Computed values

| Formula | Space group | System | experiment | Method | Remark | Calculated Eg [eV] |
|---|---|---|---|---|---|---|
| HfPt3Pd4 | Immm | (100) surface, 9.8 Å film | - | HSE06 | - | 0.00 |
| Au4InPbSb2 | Fmmm | - | - | HSE06 | - | 0.00 |
| (010) Cd3S2Te surface | Fdd2 | 19.2 Å film | - | r²SCAN | - | 1.54 |
| Ti2Co3Ir | Pmn21 | - | - | HSE06 | doubtful: it relaxed to a cell whose proportions differ from the given one's by over 8% | 0.00 |
| (11-20) KVSe2 surface | P63/mmc | 8.7 Å film | - | r²SCAN | doubtful: the gap is so narrow that the bands may be crossed or inverted | 0.07 |
| Pt2AuZn6 | C2/m | - | - | HSE12s | - | 0.00 |
| CePd2In | P63/mmc | - | band gap 0 eV (a metal, no gap) | HSE06 | - | 0.00 |
| (100) U2Fe2Sn surface | P4/mbm | 7.2 Å film | - | SOGGA | - | 0.00 |
| CaBi2O6 | P-31m | (11-20) surface, 11.1 Å film | - | TPSS | - | 1.10 |
| Sr4Mg4GaSiSn2 | Pm | - | - | r²SCAN | - | 0.00 |
| Hf4Zr4C4N | C2/m | - | - | HISS | - | 0.00 |
| Fe4PdNi5 | Pmmm | - | - | HSE03 | - | 0.00 |